First-principles data

At the optB88-vdW level, a substitutional Sr impurity at the Ba site (4-fold site) in barium arsenide Ba5As2 (space group C2/c) (x_Sr = 10%) shows a D(E) averaged from about 0.4 eV below to about 0.4 eV above E_F of 0.942 states/eV per atom.
At the LAK level, a neutral Br self-interstitial in sodium cadmium tin bromide Na2CdSnBr6 (space group R3) (supercell of 30 atoms) shows a M_tot per cell of 1 μB and a largest local spin magnetic moment μ_spin of 0.321 μB.
According to hybrid DFT (HSE06), Cs2K4IBr5 (space group Cmmm) has a calculated bandgap of 4.8 eV.
According to hybrid DFT (HSE06), fluorite-type MgF2 (space group Fm-3m) has a calculated bandgap of 8.6 eV. Measurements on MgF2 (P42/mnm) find a band gap of 12.2 eV.
At the DFT (r2SCAN) level, Ti substituting for Ga (site 1 of 2) in GaSe (space group P-6m2) (1 in 16) (remark: doubtful: the run may have ended in a false, metastable or unconverged electronic or spin state) shows a calculated gap between the highest occupied and lowest unoccupied levels of 0.000 eV.
At the DFT (PBEsol) level, the Zr-Rh-Ga compound ZrRh6Ga (space group P4/mmm) shows a calculated bandgap of 0.0 eV.
At the hybrid DFT (HSE06) level, a (1 0 0) slab of silver zinc gallium oxide AgZn2GaO4 (space group I-42m) (4.8 Å thick layer) shows a calculated direct band gap of 2.252 eV.
According to MS1, a neutral Ge self-interstitial in Ge10SiC (space group Cm) (supercell of 36 atoms) (remark: doubtful: the average over energy may be far from the value at the Fermi level itself, and can even change the other way) has a D(E) averaged from about 0.4 eV below to about 0.4 eV above E_F of 0.053 states/eV per atom.
According to DFT (PBEsol), a (1 1 0) slab of lithium aluminum selenide LiAlSe2 (space group I-42d) (10.3 Å thick layer) has a surface energy per unit area of 0.5 J m-2.
According to DFT (r2SCAN), the Ce-Sn compound CeSn (space group P63/mmc) has an a of 4.412 angstrom, a c of 7.899 angstrom, a volumetric mass density of 6.455 g/cm³, an avg. NN distance r_NN of 3.223 angstrom and a minimum interatomic distance of 3.223 angstrom.
At the DFT (r2SCAN) level, a neutral O vacancy (site 2 of 3) in strontium hafnium vanadium oxide SrHfV2O8 (space group P-1) (supercell of 36 atoms) shows a calculated gap between the highest occupied and lowest unoccupied levels of 0.738 eV.
At the hybrid DFT (HSE06) level, P substituting for N (site 5 of 6) in Zn3Al2Zr3N8 (space group Cm) (1 in 16) shows a calculated maximum gap around the Fermi energy of 1.958 eV and a calculated gap between the highest occupied and lowest unoccupied levels of 1.958 eV.
According to DFT (r2SCAN), a (1 0 0) slab of Co2Ge3O8 (space group C2/m) (9.5 Å thick layer) (remark: doubtful: the cells may be in different spin or electronic states, so their differences needn't come from the stated change) has a surface energy per unit area of 0.7 J m-2.
At the PBEsol+DMFT level, the Zr-Co-Pt compound ZrCoPt2 (space group P4/mmm) shows a largest persistent d-electron local moment in the paramagnet of 0.606 μB and a highest instantaneous on-site magnetic moment of the d electrons of 1.533 μB.
At the optB86b-vdW level, the platinum nickel silicide PtNiSi2 (space group P21/m) shows a D(E) averaged from about 0.4 eV below to about 0.4 eV above E_F of 0.313 states/eV per atom.
According to r2SCAN+SOC, a (0 0 1) slab of Ta-Mo compound Ta3Mo (space group P21/m) (11.0 Å thick layer) (remark: doubtful: it includes the strain energy of another functional's geometry) has a surface energy per unit area of 3.0 J m-2.